Calculated properties

A Nb atom (in Cl2Nb; bonded to 2 Cl, and to 4 W of the surface) of reacted NbCl5 (split into Cl2Nb (on W) and 3 × Cl (on W)) on bare W(110) (coverage 0.88 per nm²) was studied in RPBE ΔSCF on r²SCAN+rVV10 geometries (remark: not checked against measurements; other products may be lower; less sure for a transition metal in a compound), where its XPS chemical shift of Nb 3d5/2 vs. Nb bonded to 5 Cl in NbCl5(g) (adsorbate-free surface work function added) equals -6.25 eV.